With r2SCAN, we obtain for Au$_5$Sn$_2$ (No. 15) a modulus of rigidity of 18 GPa and a Young's modulus (Y) of 51 GPa.

Calculations on GaSiTe (R-3m) with r2SCAN+rVV10 yield a modulus of rigidity of 25 GPa and a Young's modulus (Y) of 60 GPa.

Calculations on Fe$_2$Co$_2$In (No. 166) with r2SCAN yield a modulus of rigidity of 75 GPa and a Young's modulus (Y) of 194 GPa.

With r2SCAN, we obtain for Ba$_3$Ga$_5$ (No. 194) a modulus of rigidity of 20 GPa and a Young's modulus (Y) of 50 GPa.

Calculations on Sr$_2$CuO$_3$ (No. 71) with r2SCAN+U+rVV10 yield a modulus of rigidity of 63 GPa and a Young's modulus (Y) of 159 GPa.

Calculations on ZrCoGa (No. 189) with r2SCAN yield a modulus of rigidity of 73 GPa and a Young's modulus (Y) of 187 GPa.

Calculations on La$_6$Ir$_2$Cu (No. 162) with PBEsol yield a modulus of rigidity of 10 GPa and a Young's modulus (Y) of 28 GPa.

With r2SCAN+rVV10, we obtain for Ag$_2$HgGeTe$_4$ (No. 121) a modulus of rigidity of 13 GPa and a Young's modulus (Y) of 36 GPa.